HfB12 (Fm-3m) (300 K) was studied in DFT-r2SCAN (remark: metallic, and in good metals electrons carry most of the heat; the lattice part leaves out scattering by electrons, so may be too high), where its κe (Wiedemann–Franz, 300 K) equals 25 W/(m·K), its lattice component of thermal conductivity (κl) equals 8.6 W/(m·K), its kL (no isotope scattering) equals 9.3 W/(m·K), its lattice thermal conductivity κL for 100 nm grains equals 7.3 W/(m·K), its lattice thermal diffusivity equals 3.1 mm²/s, its volumetric heat capacity at constant volume equals 2.74 MJ/(m³ K) and its specific-heat-weighted anharmonic phonon linewidth in percent of frequency equals 3.6.
Ti3O (P-31c) (300 K) was studied in DFT-r2SCAN (remark: metallic, and in good metals electrons carry most of the heat; the lattice part leaves out scattering by electrons, so may be too high), where its κe at 300 K (Wiedemann–Franz, PBEsol) equals 5.8 W/(m·K), its lattice component of thermal conductivity (κl) equals 17 W/(m·K), its kL (no isotope scattering) equals 18 W/(m·K), its lattice thermal conductivity κL for 100 nm grains equals 11 W/(m·K), its lattice thermal diffusivity equals 6.7 mm²/s, its volumetric heat capacity at constant volume equals 2.57 MJ/(m³ K) and its specific-heat-weighted anharmonic phonon linewidth in percent of frequency equals 0.49. Experimentally, Ti3O (phase not stated) has a thermal conductivity of 2.92 W/(m K) (300 to 1100 K).
Within DFT-r2SCAN, Al12Mo (Im-3) (300 K) (remark: metallic, and in good metals electrons carry most of the heat; the lattice part leaves out scattering by electrons, so may be too high) is found to have a κe (Wiedemann–Franz, 300 K) of 33 W/(m·K), a lattice component of thermal conductivity (κl) of 5.4 W/(m·K), a kL (no isotope scattering) of 5.4 W/(m·K), a lattice thermal conductivity κL for 100 nm grains of 4.1 W/(m·K), a lattice thermal diffusivity of 2.4 mm²/s, a volumetric heat capacity at constant volume of 2.25 MJ/(m³ K) and a specific-heat-weighted anharmonic phonon linewidth in percent of frequency of 1.4.
Within DFT-r2SCAN, V2B3 (Cmcm) (300 K) (remark: metallic, and in good metals electrons carry most of the heat; the lattice part leaves out scattering by electrons, so may be too high) is found to have a κe (Wiedemann–Franz, 300 K) of 56 W/(m·K), a lattice component of thermal conductivity (κl) of 100 W/(m·K), a kL (no isotope scattering) of 100 W/(m·K), a lattice thermal conductivity κL for 100 nm grains of 30 W/(m·K), a lattice thermal diffusivity of 32 mm²/s, a volumetric heat capacity at constant volume of 3.12 MJ/(m³ K) and a specific-heat-weighted anharmonic phonon linewidth in percent of frequency of 0.41.
Zr3Al4C6 (R-3m) (at 300 K) was studied in DFT-r2SCAN (remark: metallic, and in good metals electrons carry most of the heat; the lattice part leaves out scattering by electrons, so may be too high), where its κe (Wiedemann–Franz, 300 K) equals 20 W/(m·K), its phononic part of the thermal conductivity for heat flow along the crystallographic a axis equals 30 W/(m·K), its lattice thermal conductivity along [010] equals 30 W/(m·K) and its c-axis phonon thermal conductivity kph equals 9.8 W/(m·K).
Within DFT-r2SCAN, CrB-type ScSi (Cmcm) (at 300 K) (remark: metallic, and in good metals electrons carry most of the heat; the lattice part leaves out scattering by electrons, so may be too high) is found to have a κe (Wiedemann–Franz, 300 K) of 41 W/(m·K), a lattice component of thermal conductivity (κl) of 29 W/(m·K), a kL (no isotope scattering) of 30 W/(m·K), a lattice thermal conductivity κL for 100 nm grains of 18 W/(m·K), a lattice thermal diffusivity of 15 mm²/s, a volumetric heat capacity at constant volume of 2.01 MJ/(m³ K) and a specific-heat-weighted anharmonic phonon linewidth in percent of frequency of 0.42.
monoclinic Nb6C5 (300 K) was studied in DFT-r2SCAN (remark: metallic, and in good metals electrons carry most of the heat; the lattice part leaves out scattering by electrons, so may be too high), where its κe (Wiedemann–Franz, 300 K) equals 21 W/(m·K), its phononic part of the thermal conductivity for heat flow along the crystallographic a axis equals 59 W/(m·K), its lattice thermal conductivity along [010] equals 50 W/(m·K) and its c-axis phonon thermal conductivity kph equals 60 W/(m·K).
Within DFT-r2SCAN, orthorhombic Cu3Ge (300 K) (remark: metallic, and in good metals electrons carry most of the heat; the lattice part leaves out scattering by electrons, so may be too high) is found to have a κe at 300 K (Wiedemann–Franz, PBEsol) of 99 W/(m·K), a lattice component of thermal conductivity (κl) of 2.9 W/(m·K), a kL (no isotope scattering) of 3.0 W/(m·K), a lattice thermal conductivity κL for 100 nm grains of 2.5 W/(m·K), a lattice thermal diffusivity of 0.92 mm²/s, a volumetric heat capacity at constant volume of 3.20 MJ/(m³ K) and a specific-heat-weighted anharmonic phonon linewidth in percent of frequency of 3.8.